Simulation summary

Within DFT (PBEsol), Pb2ZrNbO6 (No. 123) (+3% uniaxial strain along [110]) is found to have a volume of 13.8 Å³/atom.
MoSTe (No. 186) was studied in DFT-LDA, where its volume equals 20.1 Å³/atom.